At the DFT-r2SCAN level, rhombohedral Ni₂CuSn₄ (space group R-3m, no. 166) shows a stiffness matrix element C11 of 159 GPa, a stiffness matrix element C12 of 74.9 GPa, a stiffness matrix element C13 of 66.8 GPa, a stiffness matrix element C33 of 171 GPa, a stiffness matrix element C44 of 54.6 GPa and a stiffness matrix element C14 of -5.4 GPa.